| Crystal | Space group | System | Theory | Result |
|---|---|---|---|---|
| Mn-Fe-Al compound MnFe₃Al₂ | Cmmm | at 6 GPa | PBEsol+DMFT | maximum long-time d-shell magnetic moment in the paramagnetic phase 1.813 μB; largest instantaneous d-shell magnetic moment 2.520 μB; ratio of the quasiparticle effective mass to the band mass 2.812 |
| NbSi7C8 | P3m1 | - | PBEsol+DMFT | maximum long-time d-shell magnetic moment in the paramagnetic phase 0.131 μB; largest instantaneous d-shell magnetic moment 1.630 μB; ratio of the quasiparticle effective mass to the band mass 1.068 |
| HfVSe₃Te | Pm | on the lattice of HfTaSe3Te | PBEsol+DMFT | maximum long-time d-shell magnetic moment in the paramagnetic phase 1.437 μB; largest instantaneous d-shell magnetic moment 2.182 μB; ratio of the quasiparticle effective mass to the band mass 2.392 |
| chromium cadmium telluride (CrCd₃Te₄) | P4̄3m | on the lattice of CrCu3Te4 | PBEsol+DMFT | maximum long-time d-shell magnetic moment in the paramagnetic phase 4.488 μB; largest instantaneous d-shell magnetic moment 4.549 μB |
| Nb2CrMn3Ru6 | C2/m | - | PBEsol+DMFT | maximum long-time d-shell magnetic moment in the paramagnetic phase 3.383 μB; largest instantaneous d-shell magnetic moment 3.595 μB |
| manganese cobalt aluminum germanide (Mn₂Co₄AlGe) | R3̄m | - | PBEsol+DMFT | maximum long-time d-shell magnetic moment in the paramagnetic phase 3.343 μB; largest instantaneous d-shell magnetic moment 3.538 μB |
| Ti-Ir-Rh-Ga compound TiIrRhGa | I4̄m2 | - | PBEsol+DMFT | maximum long-time d-shell magnetic moment in the paramagnetic phase 0.020 μB; largest instantaneous d-shell magnetic moment 1.510 μB; ratio of the quasiparticle effective mass to the band mass 1.085 |
| CdCoC4N4Se4 | I-4 | - | PBEsol+DMFT | maximum long-time d-shell magnetic moment in the paramagnetic phase 2.693 μB; largest instantaneous d-shell magnetic moment 2.769 μB |
| titanium aluminum oxide (Ti₆Al₂O) | Fm3̄m | on the lattice of Ti6In2O | PBEsol+DMFT | maximum long-time d-shell magnetic moment in the paramagnetic phase 0.147 μB; largest instantaneous d-shell magnetic moment 1.652 μB |
| Y2Co5P2 | P4/mmm | +1.5% biaxial strain in the (001) plane | PBEsol+DMFT | maximum long-time d-shell magnetic moment in the paramagnetic phase 0.527 μB; largest instantaneous d-shell magnetic moment 1.481 μB; ratio of the quasiparticle effective mass to the band mass 1.632 |
| cesium cobalt sulfide (CsCoS₂) | Immm | -0.75% biaxial strain in the (100) plane | PBEsol+DMFT | maximum long-time d-shell magnetic moment in the paramagnetic phase 0.656 μB; largest instantaneous d-shell magnetic moment 1.662 μB; ratio of the quasiparticle effective mass to the band mass 1.631 |
| Fe3As2O8 | P-1 | +1% biaxial strain in the (001) plane | PBEsol+DMFT | maximum long-time d-shell magnetic moment in the paramagnetic phase 3.872 μB; largest instantaneous d-shell magnetic moment 3.890 μB |